First-principles data

Compound; Case; Theory; Remark; Result
Ti replacing Al near the interface of an amorphous Al2O3 layer on amorphous InGaZnO4; 0.5 Å into the amorphous Al2O3 from interface 2, at a site bonded to 4 O; HISS; "one site in one model; one charge is only metastable; the same calculation in HSE06 missed its lab check"; defect level (+1/0) above E_V of a-InGaZnO4 3.97 eV
C replacing O near the interface of an amorphous SiO2 layer on amorphous InGaZnO4; 1.2 Å into the amorphous SiO2 from interface 1; TASK; "one site in one model; includes a wider rearrangement of the stack; the same calculation in HSE06 missed its lab check"; defect level (+2/-1) above E_V of a-InGaZnO4 1.97 eV
C replacing O near the interface of an amorphous HfO2 layer on amorphous InGaZnO4; 3.1 Å into the amorphous InGaZnO4 from interface 1; hybrid DFT (HSE06); "one site in one model; one charge is only metastable; includes a wider rearrangement of the stack; its depth differs with its charge; this method missed its lab check"; defect level (+2/+1) above E_V of a-InGaZnO4 5.44 eV